First-principles data

Within r²SCAN+SOC, Hf3TiIn (Cmcm) (remark: doubtful: it includes the strain energy of another functional's geometry) is found to have a formation energy of -0.10 eV/atom.